orthorhombic Y2CoIn (Cmcm)
functional: r²SCAN
Wulff shape elongation: 1.04
flatness of the equilibrium crystal habit: 1.07
fraction of the Wulff shape covered by the predominant {hkl} family: 27 %
weighted surface energy of the Wulff shape: 1.16 J/m^2
E_f of a 5 nm nanoparticle: -0.141 eV per atom
degree of sphericity of the equilibrium crystal habit: 0.95